DFT results

- ZrNi3Y4O14 (Pmna): r2SCAN+U bulk modulus B 199 GPa
- AlMnSi (P4/nmm): r2SCAN+rVV10 bulk modulus B 189 GPa
- Mo2V4Si5 (Ibam): DFT (r2SCAN) bulk modulus B 219 GPa
- SnAlGeSb (R3m): r2SCAN+rVV10 bulk modulus B 57 GPa
- K2CsP (Fm-3m): r2SCAN+rVV10 bulk modulus B 20 GPa
- Mo4ReSi3 (I4/mcm): DFT (r2SCAN) bulk modulus B 268 GPa
- Sr2OCl2 (Ibam): DFT (r2SCAN) bulk modulus B 39 GPa
- SiC7 (P-43m): DFT (r2SCAN) bulk modulus B 348 GPa
- BiSbPo (P3m1): r2SCAN+rVV10 bulk modulus B 37 GPa
- Pd2IrTh (P4/mmm): DFT (PBEsol) bulk modulus B 180 GPa
- In2CuAgS4 (R3m): DFT (r2SCAN) bulk modulus B 76 GPa
- Ba7Zr6TiO21 (R-3): DFT (r2SCAN) bulk modulus B 164 GPa